bare molybdenum(110), reaction benzaldehyde → C7H5O* + H* (by C-H scission), 1.12 nm² cell
functional: r2SCAN+rVV10
remark: not checked against measurements
annealed-surface reaction energy, separated reactants to adsorbed products: -4.93 eV

reaction Ru(cod)(CO)3* + O* → Ru(CO)3* + cyclo[CH(O)CH2CH2CHCHCH2CH2CH]* on Ru(0001), cod: 1,5-cyclooctadiene
functional: optB88-vdW//rev-vdW-DF2
remark: this method puts whole depositions too far uphill; a ligand is bound by another atom than usual
reaction energy relative to isolated adsorbed species, without coadsorbate interactions: 0.85 eV